crystal & case & theory & remark & result \\
\hline
water-induced Si–F bond scission in the Si(SiH3)3–F cluster model of post-halogen-etch Si in aqueous media & pure water, 6 explicit water molecules added, associative alternative to the lowest pathway identified & LC-ωPBE-D3(BJ)/SMD//B3LYP-D4 & this method missed its lab check; rough, as a constrained structure stands in for a saddle & overall free-energy barrier ΔG‡ (25 °C, largest climb from the reactants or any earlier minimum) 60.5 kJ mol⁻¹ \\
aqueous cleavage of the Si-P bond in Si(OH)3-PH2 (cluster model of phosphorus-doped silicon) by HF2⁻ & 3 extra explicit H2O, [etchant] = 1 M, associative pathway & ωB97M-V/SMD//B3LYP-D4 & this method missed its lab check & overall free-energy barrier ΔG‡ (25 °C, largest climb from the reactants or any earlier minimum) 45.6 kJ mol⁻¹; log10 of the reaction rate per bond in 1/s from the Eyring equation at 25 °C with 1 M etchant 4.8; log k_2 (Eyring, per bond, k_2 in M⁻¹ s⁻¹, 25 °C, infinite dilution) 4.8 \\
Si-N bond-breaking reaction in wet etching of silicon nitride (modeled as a Si(NH2)2(OH)-N(SiH3)2 cluster) by aqueous HF2⁻ with NH4⁺ & associative mechanism, not the lowest pathway located, 3 additional explicit waters, preformed etchant complex at 1 mol/L & LC-ωPBE-D3(BJ)/SMD//B3LYP-D4 & this method missed its lab check; ωB97M-V's Si-N barriers are far below those from measured etch rates & overall free-energy barrier ΔG‡ (25 °C, largest climb from the reactants or any earlier minimum) 94.7 kJ mol⁻¹ \\
Si–O bond cleavage in Si(OH)2F-OSi(OH)3 (a cluster model of SiO2) by H3PO4 in aqueous solution & no additional explicit waters, 1 M etchant, associative pathway & r2SCAN-D4/SMD//B3LYP-D4 & this method missed its lab check & overall free-energy barrier ΔG‡ (25 °C, largest climb from the reactants or any earlier minimum) 59.3 kJ mol⁻¹; log10 of the reaction rate per bond in 1/s from the Eyring equation at 25 °C with 1 M etchant 2.4 \\